Computed values

## Si2H8NO2P [P21/c]
rVV10 results
volume: 11.5 Å³ per atom

## weberite-type La3NbO7 [Pnma]
LDA results
remark: doubtful: it includes the strain energy of another functional's geometry
formation energy: -3.70 eV per atom